First-principles data

Compound & Case & Functional & Remark & ²⁹Si a$_{iso}$ [MHz] & Anisotropic part b of the silicon-29 hyperfine interaction (where A∥ = a + 2b) [MHz] \\
\hline
diamond cubic elemental silicon & substitutional C neighboring substitutional Te (C$_\text{Si}$–Te$_\text{Si}$), charge +1, spin 1/2, about C3v symmetry, nucleus: Si with 1 C at 1.92 Å and 3 Si at 2.36 to 2.41 Å, 1.92 Å from the atom with the most spin, mean of 3 alike & PBEsol on HSE06 geometries & sensitive to the k-mesh; rough, as it's sensitive to the k-mesh; the isotropic part lacks core polarization & 5.05 & -0.44 \\
4H-carborundum & Pd atom occupying a Si lattice site (Pd$_\text{Si}$), 4H polytype, charge 0, spin 1, on the hexagonal site of Si, about Cs symmetry, nucleus: Si with 4 C at 1.85 to 1.90 Å, 3.11 Å from the atom with the most spin, mean of 2 alike & DFT-HSE06 & the ground state is unsure; the isotropic part lacks core polarization & 8.38 & -0.17 \\